First-principles data

Formula	Space group	System	Functional	Remark	Result
In2O3	Pnma	holes	r2SCAN + SOC	The undoped crystal's own electrons and holes change the coefficient by 10 μV/K or more up to 10¹⁸ per cm³ at 600 K and up to 10¹⁹ at 900 K, and the second set's often at heavier doping and lower temperature too. Those values, of which some even have their sign reversed, hang on the gap, and on giving electrons and holes the same relaxation time. r2SCAN usually makes a gap too narrow. HSE06 gives these bands a gap of 1.68 eV	highest power factor normalised by the relaxation time at 900 K 26 ×10¹⁰ W/(m K² s)
ferroelectric orthorhombic HfO2	-	Ru_i defect	r2SCAN with HSE06 band edges	further charges may be stable	PL FWHM (300 K, hole capture, initial charge +1) 0.80 eV
LaAu2Zn3	P6/mmm, No. 191	-	r2SCAN meta-GGA	-	electric field gradient (EFG) Vzz at gold nuclei -17.0 ×10²¹ V/m²; gold electric field gradient (EFG) asymmetry parameter 0.00
rutile (TiO2)	-	F_i defect, in the growth that favours it most	r2SCAN with HSE06 band edges	-	formation energy E_f of the defect with charge +1 for a Fermi level at the top of the valence band 1.17 eV
Sc4CoSb	C2/c, No. 15	121Sb Mössbauer resonance	r2SCAN meta-GGA	-	nuclear quadrupole coupling constant of antimony -5.41 mm/s; electric field gradient (EFG) Vzz at antimony nuclei 12.3 ×10²¹ V/m²; antimony electric field gradient (EFG) asymmetry parameter 0.20
shcherbinaite (V2O5)	-	Si_V defect	r2SCAN+rVV10 with HSE06 band edges	-	trap level Et − Ev (2+/+) 1.24 eV; trap depth Ec − Et (2+/+) 2.03 eV; trap level Et − Ev (+/0) 1.59 eV; trap depth Ec − Et (+/0) 1.67 eV
CaZrO3	Cmcm, No. 63	mobile holes (h⁺)	HSE06 + SOC	-	Seebeck coefficient S at T = 600 K and doping concentration 1e+18 cm⁻³ 829 uV/K; Seebeck coefficient S at T = 600 K and doping concentration 1e+19 cm⁻³ 631 uV/K; Seebeck coefficient S at T = 600 K and doping concentration 1e+20 cm⁻³ 434 uV/K; Seebeck coefficient S at T = 600 K and doping concentration 1e+21 cm⁻³ 246 uV/K
Co4RuGa5	P4/mmm, No. 123	-	r2SCAN + SOC	-	MAE per unit volume 0.23 MJ/m³; E_MAE 0.043 meV per magnetic atom
amorphous Fe-Si-B-Nb (18 at.% Si, 12 at.% B and 7 at.% Nb, balance Fe)	-	-	r2SCAN meta-GGA	a learned potential made the glass; the density missed its lab check	E 143.538 GPa; mean coordination by solid-angle shells 12.005; mean bond length by solid-angle shells 2.527 Å
Mg2BrCl3	R-3m	interstitial Br, in the growth that favours it most	r2SCAN+rVV10 with HSE06 band edges	-	E_form (EF at midgap) 3.22 eV
LaIrGe	I41md	-	r2SCAN meta-GGA	-	electric field gradient (EFG) Vzz at iridium nuclei 30.1 ×10²¹ V/m²; iridium electric field gradient (EFG) asymmetry parameter 0.85
As2Te2Se	R-3m	-	r2SCAN + SOC	The undoped crystal's own electrons and holes change the coefficient by 10 μV/K or more up to 10¹⁸ per cm³ at 600 K and up to 10¹⁹ at 900 K, and the second set's often at heavier doping and lower temperature too. Those values, of which some even have their sign reversed, hang on the gap, and on giving electrons and holes the same relaxation time. r2SCAN usually makes a gap too narrow. HSE06 gives these bands a gap of 0.61 eV	intrinsic S at 900 K -74 uV/K